Simulation summary

Formula & Space group & System & Method & Specific surface energy [J/m2] \\
\hline
MnFe2Sn3 & Cmmm & (221) surface & r2SCAN meta-GGA & 1.1 \\
KLaS4 (001) surface & #125 & - & r2SCAN+rVV10 & 0.5 \\
orthorhombic La2CoO4 & Cmce & (131) surface & r2SCAN meta-GGA & 1.0 \\
Sc2In2S (10-14) surface & #166 & - & r2SCAN meta-GGA & 0.7 \\
MgHgSn2P4 (211) surface & #82 & - & r2SCAN+rVV10 & 0.8 \\
SrGeSe2 (100) surface & #26 & - & r2SCAN meta-GGA & 0.5 \\
AcGaO3 (110) surface & #221 & - & r2SCAN meta-GGA & 1.4 \\
CsTlO (310) surface & #12 & - & r2SCAN meta-GGA & 0.2 \\